Simulation summary

Task: estimate the HISS result for SH-containing Si_3≡Si dangling-bond site near the HfO₂/Si(001) interface (d = 0.7 Å into Si, interface 2: lower Si(001)/HfO₂) (remark: one site in one model; the site was built around H, so may be tight; a lower structure may be missing; the passivant also bonds to other atoms; a nearby site is lower; a lower state of another sort isn't counted; its depth differs with its charge; not checked against measurements).
Answer: passivation reaction energy (negative if exothermic) exchanging atoms with orthorhombic S8 and H2 molecules (Fermi level at mid-gap of Si) -2.07 eV and passivation energy with H₂S, releasing 1/2 H₂ (negative if exothermic, Fermi level at Si midgap) -1.57 eV

Q: What does DFT-r2SCAN give for a Si dangling bond (backed by two O and one Si) with added SH near the interface of SiO2 on Si(001) (model 2) (depth in a-SiO₂ = 0.9 Å, relative to interface 1) (remark: one site in one model; the defect moves or rebonds away from this site; the site was built around H, so may be tight; a lower structure may be missing; its depth differs with its charge; not checked against measurements)?
A: The passivation reaction energy (negative if exothermic) exchanging atoms with orthorhombic S8 and H2 molecules (Fermi level at mid-gap of Si) is -0.92 eV and the passivation energy with H₂S, releasing 1/2 H₂ (negative if exothermic, Fermi level at Si midgap) is -0.64 eV.

Task: estimate the HISS result for a Si dangling bond (backed by three O) with added SH near the interface of SiO2 on Si0.75Ge0.25(001) strained to Si (3.6 Å into the amorphous SiO2 from interface 2) (remark: one site in one model; the site was built around H, so may be tight; a lower structure may be missing; its depth differs with its charge; not checked against measurements).
Answer: passivation reaction energy (negative if exothermic) exchanging atoms with orthorhombic S8 and H2 molecules (Fermi level at mid-gap of Si0.75Ge0.25) -2.77 eV and reaction energy of passivation by H₂S with 1/2 H₂ released (negative if exothermic), EF at mid-gap of Si₀.₇₅Ge₀.₂₅ -2.28 eV